Calculated properties

Q: What does r2SCAN+rVV10 give for the band of the bend of OH bonded to Si (mixed with the Si-O stretch of OH bonded to Si; the higher in wavenumber of 2 such; one mode per cell) at the reacting site before the step O-HfCl3* + tBuOH → O-HfCl2(OtBu)* + HCl (earlier: HfCl4 binds at O-H and loses Cl as HCl) on α-cristobalite SiO2(101) with 4.9 single silanols per nm² (1.6 nm² cell)?
A: The participation of the named motion in the band is 58 %.